Computed values

copper nickel manganese telluride CuNiMnTe$_3$ in P2$_1$/m / r2SCAN+rVV10 / nearest neighbours (Ni–Te): 2.50 Å / nearest neighbours (Cu–Te): 2.59 Å / nearest neighbours (Ni–Mn): 2.68 Å
KLi$_2$AsO$_4$ in I$\bar{4}$2m / DFT (r2SCAN) / distance to the next valence band: 0.00 eV
Ag$_2$ZnGa$_2$ intermetallic in Cmc2$_1$ / DFT (r2SCAN) / width of hyperbolic range: 0.00 eV / mean interband ε2 from 800 to 2500 nm: 60
CaPt5Si3 in Cmcm / DFT (r2SCAN) / mean Bader charge (Ca): 1.52 e / mean Bader charge (Pt): -1.06 e / mean Bader charge (Si): 1.26 e